Calculated properties

With r2SCAN+rVV10, we obtain for BiCuVO4(O2) [P21/c] an enthalpy of formation of -1.46 eV per atom. Calculations on PtSeO5 [P21/c] with r2SCAN+rVV10 yield a volumetric mass density of 8.00 g/cm^3, an E_compound − E_competing phases of 152 meV per atom and a cohesive energy of 3.78 eV per atom. With r2SCAN meta-GGA, we obtain for Fe4ZnAl5 [P4/m] an enthalpy of formation of -0.18 eV per atom. With r2SCAN meta-GGA, we obtain for AsB2V5 [No. 140] an average volume per atom of 11.2 Å³/atom.